DFT results

## wurtzite GaN (P63mc), Sc on Ga's site next to interstitial N, charge +2, spin 1/2, about Cs symmetry, nucleus: Sc with 6 N at 2.02 to 2.40 Å, part of the defect, 2.36 Å from the atom with the most spin
PBEsol on HSE06 geometries results
remark: transition-metal guests' couplings missed their lab check
scandium-45 isotropic hyperfine constant: -11.7 MHz
anisotropic hyperfine constant b of ⁴⁵Sc (A∥ = a + 2b): 1.42 MHz

## uncovered (0001) face of ruthenium, band of the antisymmetric N-C stretch of CH3 bonded to N (mixed with the rock of CH3 bonded to N; the higher in wavenumber of 2 such; 4 modes per cell) at the reacting site after the step Hf(NMe2)4 → Hf(NMe2)3* + NMe2*, cell area 1.0 nm²
PBEsol results
remark: not checked against measurements; the product may have lower forms
IR band intensity per simulation cell (electric field along the surface normal): 6.4 km/mol

## a-Ga-Zn-O (cation ratio Ga:Zn = 5:1), O atom (bonded to 3 Ga and 1 Zn; 3.98 Å from the defect) at an O vacancy holding two H (charge 0; as two H on metals; the missing O was bonded to 3 Ga; nearest metals Ga at 1.7 Å, Ga at 1.9 Å, Ga at 2.3 Å, Ga at 3.3 Å and Ga at 3.4 Å)
HSE06 on r2SCAN geometries results
remark: such values missed their lab check; a learned potential made the glass
nuclear quadrupole coupling constant C_Q of ¹⁷O: -3.36 MHz

## sinoite (disilicon dinitride oxide), carbon-carbon pair (C_N–C_N), charge -1, spin 1/2, about C1 symmetry, nucleus: Si with 1 O at 1.64 Å, 1 N at 1.75 Å and 2 C at 1.75 to 1.80 Å, 1.8 Å from the atom with the most spin
HSE06 results
integrated spin magnetization in the atom's Voronoi volume: -0.004 electrons
site-projected net spin of s character (PAW sphere): -0.004 electrons
atomic p spin population ρp (PAW sphere): -0.009 electrons
integrated d spin density inside the atomic PAW sphere: 0.006 electrons

## the reaction CH3CH(CH3)OH* → CH3CH(CH3)O* + H* on Ir(111) precovered with 1.9 (EtCp) per nm², 1.61 nm² cell
harmonic transition-state theory on r2SCAN+rVV10//rev-vdW-DF2 results
remark: the same calculation in rev-vdW-DF2 missed its lab check on clean surfaces' barriers; any barrier to entering the layer is left out; may be too fast, as any rise to the separated fragments isn't counted
base-10 logarithm of the reaction probability per incident gas molecule at 300 °C, if not blocked by the layer: -0.6

## Mo(110)/m-HfO2(010)/Mo(110) stack with 5.6 extra O atoms per nm², O atom (bonded to 2 Hf at 2.08 Å and 2 Mo at 2.27 to 2.41 Å; 2.4 Å from the defect's centre; 1.9 Å into the monoclinic HfO2(010) from the electrode's outer plane) at an O vacancy (4.3 Å into the monoclinic HfO2(010) from the electrode's outer plane) in a stack
PBEsol ΔSCF on r2SCAN geometries results
remark: atoms' shifts narrowly missed their lab check; one small model of the interface; a lower structure may be missing; the shift's zero is unsure by a few tenths of an eV
O 1s core-level shift relative to the mean binding energy 3 to 5.5 Å from the metal in defect-free monoclinic HfO2(010): -0.16 eV
frozen-orbital (initial-state) contribution to the O 1s BE shift relative to the mean line of defect-free monoclinic HfO2(010) at 3–5.5 Å from the metal: 0.53 eV
final-state contribution to the O 1s core-level shift relative to the average line 3 to 5.5 Å from the metal in defect-free monoclinic HfO2(010): -0.69 eV

## amorphous Ga-Zn oxide (Ga:Zn = 2:1), Ga atom (bonded to 4 O; 3.66 Å from the defect) at an O vacancy (charge 0; the missing O was bonded to 2 Ga and 2 Zn; nearest metals Zn at 2.1 Å, Ga at 2.2 Å, Ga at 2.2 Å, Zn at 2.3 Å and Ga at 3.5 Å)
r2SCAN results
remark: such values missed their lab check; a learned potential made the glass
⁷¹Ga quadrupolar coupling constant C_Q: -14.5 MHz
EFG asymmetry parameter η: 0.89

## amorphous oxide with a metal composition of In:Ga:Zn = 1:4:1, O atom (of those within 4 Å) whose 1s level changes most at an O vacancy holding one H (charge -1; with two electrons trapped on metals)
r2SCAN results
remark: such values missed their lab check; a learned potential made the glass; some sites may ionize in a larger cell; some sites include a lasting rearrangement of the glass; most sites are probably less stable than at charge +1
average absolute ¹⁷O quadrupole coupling constant C_Q for the 6 sites where O is bonded to 1 In and 2 Ga: 4.49 MHz

## ZrO2 in the polar orthorhombic Pca2_1 phase, (011) thin film, +2% biaxial misfit strain, collective polarization reversal with the roles of the polar and spacer layers interchanged
r2SCAN+rVV10 results
cell volume per cation at the saddle point: 34.82 Å³
theoretical band gap (at the transition state): 4.7 eV

## Al2O3(0001) (α phase, hydroxylated, terminal OH: 5.1 nm⁻², bridging OH: 5.1 nm⁻²), surface O atom (bonded to 3 Al; accepting an H bond from N; 2.4 Å below the adsorbate-free surface's top heavy atom) beside reacted NH3 (turned into NH4 (with H from the slab, with no bond to the surface)), 0.73 nm⁻² coverage
r2SCAN on r2SCAN+rVV10 geometries results
remark: other products may be lower
O Bader charge (ground state): -1.66 e
net Bader charge of the core-ionized oxygen atom, core-hole charge included: -0.93 e

## wurtzite AlN (P63mc), Ti on Al's site, charge -1, spin 1, about C3v symmetry, nucleus: N with 3 Al at 1.84 Å and 1 Ti at 2.22 Å, 2.22 Å from the atom with the most spin
r2SCAN on HSE06 geometries results
¹⁴N NQCC: -0.13 MHz
integrated spin magnetization in the atom's Voronoi volume: 0.047 electrons

## an extra W atom in amorphous Si4O5N2, charge +2, mean over cells' lowest sites
r2SCAN results
remark: this method missed its lab check; a learned potential made the glass
dNN of W: 1.96 Å

## deprotonation of [WO2(C2H4O2)2(OH)2] to [WO2(C2H3O2)2(OH)(H2O)]⁻ and H⁺ in aqueous solution, ligand, in any protonation state: acetate
LC-ωPBE-D3(BJ)/SMD//B3LYP-D4 with no outer waters and a literature proton hydration energy results
remark: the same calculation in ωB97M-V/SMD missed its lab check; the method's mean absolute error on like measurements is 4.1 log units
pKa value at 25 °C: 2.1

## polar orthorhombic (Pca21) ZrO2 with La on 6.25% of the cation sites and Mo on 3.12% of the cation sites, stress-free cell, one SQS of composition Zr29La2MoO64, uniform +P to -P reversal, polar ↔ spacer layers
LDA results
remark: the same calculation in r2SCAN+rVV10 missed its lab check; real films switch at far lower fields
Ec,int from the path's maximum slope, forward direction: 7.4 MV/cm
intrinsic coercive field for backward switching, from the steepest slope of the energy path: 7.3 MV/cm

## an NbOI2-type monolayer of HfOBr2, relaxed from a polar start
PBEsol results
remark: the same calculation in r2SCAN+rVV10 missed its lab check; it has no polar well
polar metal displacement dM along the metal–oxygen chain: 0.000 Å

## amorphous oxide with a metal composition of In:Ga:Zn = 1:1:4, O atom (bonded to 1 In, 1 Ga and 1 Zn; 2.79 Å from the defect) at an O vacancy with one H 3.0 Å away (charge -1; as H on metal; the missing O was bonded to 1 In and 2 Zn; the metals nearest to the vacant site are In at 1.5 Å, Zn at 1.7 Å, Zn at 2.6 Å, Ga at 3.1 Å and Zn at 3.1 Å)
LAK on r2SCAN geometries results
remark: such values missed their lab check; a learned potential made the glass; metals trap two of the electrons, and in HSE06 such forms are almost never as stable as charge +1
nuclear quadrupole coupling constant C_Q of ¹⁷O: 3.96 MHz

## Si3H8(ads) → SiH3SiH2SiH2(ads) + H(ads) on Mo3Si(110) (Si termination, I precoverage 5.9 nm⁻²), surface cell area 1.35 nm²
harmonic transition-state theory on RPBE//rev-vdW-DF2 results
remark: the barrier may be far too high, as the top wasn't joined to the reactant; getting through the layer probably has a higher barrier; no saddle, as the path falls straight to the products
base-10 logarithm of the per-site reverse rate constant in s⁻¹ at 300 °C and unit coverages: 10.3
base-10 logarithm of the reaction probability per incident gas molecule at 300 °C, if not blocked by the layer: -21.4

## amorphous InGaZnO4 quenched at 3 K/ps, Ga atom (bonded to 4 O at 1.80 to 1.89 Å), melt-quench model no. 6, without defects
LAK on r2SCAN geometries results
remark: such values missed their lab check; a learned potential made the glass
⁷¹Ga quadrupolar coupling constant C_Q: 21.6 MHz

## free-standing (-111) slab of monoclinic (P21/c) Hf0.5Zr0.5O2 with 3 cation layers, ordering: alternating Hf/Zr planes, surface substitution: O → 2 F, substitutions per face per cell: 4, cell area: 44 Å²
PBEsol on r2SCAN+rVV10 geometries results
remark: not checked against measurements
unsigned vacuum potential jump ΔV_vac between opposite faces: 0.05 eV

## interface model of monoclinic HfO2(001) on a-SiO2, Hf atom (bonded to 6 O at 2.02 to 2.24 Å; 2.1 Å from the defect's centre; 4.0 Å into the monoclinic HfO2 from the interface) at an O vacancy (charge -1; spin moment 1 μB; 2.5 Å into the monoclinic HfO2 from the interface) in a stack
PBEsol ΔSCF on HSE06 geometries results
remark: atoms' shifts narrowly missed their lab check; one small model of the interface; the frozen core made Hf's shifts 21% too large in test molecules
Hf 4f core-level shift in the initial-state approximation, with respect to the same atom in the absence of the defect: -0.71 eV

## bare monoclinic WO3(001), reaction NH3 → NH2* + H* (dissociative adsorption), 1.08 nm² cell
transition-state theory on r2SCAN+rVV10 results
remark: this method missed its lab check on barriers; the saddle may be that of another motion
log10 of the gas-surface reaction rate in s⁻¹ per free site at a reactant gas pressure of 1 Torr and 400 °C: -1.3
log10 k (s⁻¹) for barrier crossing from the adsorbed state, 100 °C: -12.6
log10 k (s⁻¹) for barrier crossing from the adsorbed state, 200 °C: -7.1
log10 k (s⁻¹) for barrier crossing from the adsorbed state, 300 °C: -3.6
log10 k (s⁻¹) for barrier crossing from the adsorbed state, 400 °C: -1.1

## bixbyite indium oxide, gallium-vacancy pair (Ga_In–V_In), global-minimum configuration found for each charge state
HSE06 results
remark: not checked against measurements
Ω_rel for q = -1 with EF at the valence-band maximum: -7.7 Å³
V_rel (q = -1, EF = CBM): -13.6 Å³
(dE_f/dε_∥)_min over orientations, (001) biaxial strain, tension positive, q = -1, EF = E_VBM: 32 meV/%
upper bound over defect orientations of the formation energy change per unit tensile biaxial strain in the (001) plane, charge -1, Fermi level at VBM: 172 meV/%
strain sensitivity of the defect formation energy under [110] uniaxial tensile stress, signed minimum over orientations (q = -1, Fermi level at VBM): 1 meV/%
max ∂E_form/∂ε for [110] uniaxial stress, tension positive, maximum taken over orientations, charge state q = -1, εF = VBM: 108 meV/%

## fluorinated monoclinic HfO2(-111) surface (18.3 F/nm²), C atom (bonded to H and 2 C; one of 5 alike) of intact adsorbed aniline, 0.76 nm⁻² coverage
HSE06 ΔSCF on r2SCAN+rVV10 geometries results
remark: not checked against measurements; the surface is metastable, as it has a lower form; a bond of the surface opens
C 1s core-level shift (CLS) vs. C bonded to H and 2 C in gas-phase aniline, averaged over 5 such atoms: 0.89 eV

## aqueous cleavage of the Si-Si bond of Si(OH)2-Si on an edge of a ten-atom cage cut from silicon and capped with H, as on a (100) face (a cluster model of silicon) by acid hydrolysis with H3O⁺, direct reaction in 1 M etchant without forming an adduct, 3 extra explicit solvent waters
r2SCAN-D4/SMD//B3LYP-D4 results
remark: this method missed its lab check; in ωB97M-V/SMD it lies below a neighboring minimum, so is no barrier from that side; probably too high, as the hydronium must stay beside the bond
ΔG(TS2, 2 H transfers) vs. separated reactants at 25 °C: 92.7 kJ/mol